{"formula": "amorphous In-Ga-Zn oxide (In:Ga:Zn = 1:1:4)", "case": "Zn atom (neighbours O at 1.93, 1.95 and 1.99 Å; nearest metal Zn at 2.89 Å; 1.93 Å from the defect) at an O vacancy (charge +1; the missing O was bonded to 4 Zn; nearest metals Zn at 1.8 Å, Zn at 1.9 Å, Zn at 2.0 Å, Zn at 2.3 Å and Ga at 3.5 Å)", "xc": "HSE06 on r2SCAN geometries", "remark": "a learned potential made the glass; this form is never the stable one in HSE06", "s-channel spin population in the atom's projector augmented-wave sphere [electrons]": 0.023, "spin-up minus spin-down p occupancy of the atom's PAW sphere [electrons]": 0.036, "d-orbital spin population in the atom's PAW sphere [electrons]": 0.008}
{"formula": "Sc2O3 glass", "case": "one H2O molecule, most stable location in one simulation box, center-to-nearest-atom distance in undisturbed glass: 2.3 Å, shortest contact: H···O 1.46 Å", "xc": "r2SCAN on r2SCAN+rVV10 geometries", "remark": "not checked against measurements; a learned potential made the glass; for the intact gas, which may also react with the glass", "solution energy E_sol (gas-phase reference, negative = bound) [eV]": -0.48}
{"formula": "isolated neutral W–Os diatomic system", "case": "lowest state identified, spin-unrestricted SCF", "xc": "scalar-relativistic PBE0", "remark": "unlike r2SCAN's", "net number of unpaired electrons at 0.45 Å": 0.00}
{"formula": "SiHOC(CH3)(CHC(CH3)(O))* → acac* + SiH* on the Si-terminated PtSi(011) surface (b < a < c)", "case": "acac: acetylacetonate", "xc": "optB88-vdW//rev-vdW-DF2", "remark": "the same calculation in rev-vdW-DF2 missed its lab check; a much lower path may exist", "forward barrier Ea,fwd, referenced to the adsorbed reactant [eV]": 1.54}
{"formula": "hydroxylated (101) face of α-cristobalite SiO2 with 4.9 OH nm⁻² present as single silanols", "case": "band of the bend of OH bonded to Si (the highest in wavenumber of 3 such; one mode per cell) at the reacting site before the step Hf-O-H* + HfCl4 → Hf-O-HfCl3* + HCl (earlier: HfCl4 binds at O-H and loses Cl as HCl, then H2O replaces the grafted group's Cl with OH, releasing HCl (three times)), lateral cell size 1.6 nm²", "xc": "rev-vdW-DF2", "remark": "such values missed their lab check in r2SCAN+rVV10", "harmonic frequency [cm^-1]": 1074}
{"formula": "the aqueous conversion of [Ni(NH3)2(OH)(H2O)3]⁺ (octahedral, triplet) to [Ni(NH3)2(OH)(H2O)]⁺ (square planar, singlet)", "case": "balanced by liquid water", "xc": "r2SCAN-D4/SMD//B3LYP-D4 with no outer waters", "remark": "not checked against measurements", "standard Gibbs free energy change at 25 °C [kJ/mol]": 40.8}
{"formula": "the gas-phase dissociative electron attachment e⁻ + ZrFCl2 → ZrFCl⁻ + Cl", "xc": "r2SCAN-D4//ωB97X-D3(BJ)", "remark": "not checked against measurements; a ground state's spin is unsure", "thermochemical threshold Eth(0 K) [eV]": 4.39}
{"formula": "wurtzite Al0.75Sc0.25N with 8.33% Y on the cation sublattice", "case": "no applied stress, one SQS realization with cell contents Al32Sc12Y4N48", "xc": "r2SCAN+rVV10", "unit-cell volume per cation site [Å³]": 23.49, "c/a ratio": 1.532, "mean internal coordinate u": 0.3954}
{"formula": "gas-phase reaction BMe2(NHMe) → BMe2 + NHMe", "xc": "PBE0-D3(BJ)", "remark": "not checked against measurements", "bond strength as the dissociation enthalpy at T = 298 K [kJ/mol]": 527.8, "ΔS(298 K, 1 bar) for the reaction [J/(mol K)]": 189}
{"formula": "Si (elemental silicon)", "case": "Zn_Si-F_i complex, charge state +1, S = 1, approximately Cs symmetry", "xc": "PBEsol on HSE06 geometries", "remark": "the ground state is unsure; not fully relaxed; sensitive to the k-mesh", "total spin-up minus spin-down population of the F atoms [electrons]": 0.02, "total spin-up minus spin-down population of the Si atoms [electrons]": 1.83, "total spin-up minus spin-down population of the Zn atoms [electrons]": 0.16}
{"formula": "the gas-phase reaction BMe(NH2)2 → B(NH2)2 + Me", "xc": "a collision-limit estimate on r2SCAN-D4//PBE0-D3(BJ)", "remark": "not checked against measurements", "maximum possible log10 k∞ at 200 °C, k∞ in s⁻¹": -26.0, "maximum possible log10 k∞ at 300 °C, k∞ in s⁻¹": -18.2, "maximum possible log10 k∞ at 400 °C, k∞ in s⁻¹": -12.8}
{"formula": "(001) SnF4 surface", "case": "reaction Sn(OCH3)* + 3 F* → Sn vacancy + SnF3(OCH3)(g) at a top Sn atom (originally bonded to 6 F), lateral cell area of 1.65 nm²", "xc": "ωB97M-V//r2SCAN+rVV10", "remark": "not checked against measurements", "desorption energy of the etching product [eV]": 4.47}
{"formula": "O-assisted conversion of the EtCp ligand on Ru(10-11) (EtCp* + O* → cyclo[C(CHCH3)CHCHCHCH]* + OH*)", "xc": "optB88-vdW//rev-vdW-DF2", "remark": "not checked against measurements", "reaction energy with each species adsorbed separately [eV]": -0.01}
{"formula": "gaseous BCpCl2", "case": "name: dichloro(cyclopentadienyl)borane", "xc": "ωB97X-D3(BJ)", "shortest center-to-ligand B-C distance [Å]": 1.575, "longest B(center)–C(ligand) distance [Å]": 3.375, "B–Cl distance (center to ligand) [Å]": 1.755, "Cl–B–Cl valence angle [°]": 118, "minimum Cl–B–Cp angle [°]": 100, "greatest angle between the B–Cl and B–Cp vectors [°]": 138}
{"formula": "HfO2", "sg": "Pca21", "case": "Al on Hf's site, charge +1, spin 1, about C1 symmetry, nucleus: Al with 6 O at 1.92 to 2.02 Å, part of the defect, 1.96 Å from the atom with the most spin", "xc": "DD-PBE0 on HSE06 geometries", "remark": "a lower, rearranged state exists; the electron may be partly the host's own", "²⁷Al quadrupolar coupling constant [MHz]": 6.29, "atomic spin population (Voronoi partitioning) [electrons]": -0.015}
{"formula": "the gas-phase reaction Ir(C5Me5)(CO)2 + H2 → IrH(CO)2 + C5Me5H", "xc": "PBE0-D3(BJ)", "transition-state imaginary wavenumber (magnitude) [cm^-1]": 1021, "breaking H-H bond length in the transition state [Å]": 1.124, "breaking Ir-C bond length in the transition state [Å]": 2.822, "C-H distance of the forming bond at the TS [Å]": 1.522, "Ir-H distance of the forming bond at the TS [Å]": 1.683}